At the ωB97M-V/SMD//B3LYP-D4 with no outer waters level, aqueous [Co(HSO4)(H2O)5]²⁺ (octahedral, singlet, ligand bound by 1 sulfuryl O, protonated at sulfuryl O; ligand, in any protonation state: sulfate) shows a HOMO energy level (E$_{HOMO}$) of -11.660 eV, a LUMO eigenvalue (state may have diffuse character) of -1.580 eV, a continuum solvation energy of -1112.0 kJ/mol and a μ (center-of-mass origin) of 24.73 D.

At the ωB97M-V/SMD//B3LYP-D4 with no outer waters level, the aqueous [Co(C$_3$H$_2$O$_4$)$_2$(H$_2$O)$_2$]⁻ ion (octahedral, singlet, ligand bound by 4 carboxyl O; ligand, in any protonation state: malonate) shows a HOMO energy level (E$_{HOMO}$) of -10.039 eV, a LUMO eigenvalue (state may have diffuse character) of -0.067 eV, a continuum solvation energy of -364.7 kJ/mol and a μ (center-of-mass origin) of 15.15 D.

According to ωB97M-V/SMD//B3LYP-D4 with no outer waters, aqueous [NiCl(H2O)5]²⁺ (octahedral, doublet) (remark: spin-contaminated) has a HOMO energy level (E$_{HOMO}$) of -11.561 eV, a LUMO eigenvalue (state may have diffuse character) of -4.264 eV, a continuum solvation energy of -938.9 kJ/mol and a μ (center-of-mass origin) of 6.12 D.

At the ωB97M-V/SMD//B3LYP-D4 with no outer waters level, [Ti(H$_2$PO$_4$)(H$_3$PO$_4$)(OH)(H$_2$O)$_3$]2+ in water (octahedral, singlet, ligand bound by 2 phosphoryl O, protonated at phosphoryl O ×5; ligand, in any protonation state: phosphate) shows a HOMO energy level (E$_{HOMO}$) of -11.720 eV, a LUMO eigenvalue (state may have diffuse character) of -1.056 eV, a continuum solvation energy of -898.5 kJ/mol and a μ (center-of-mass origin) of 18.37 D.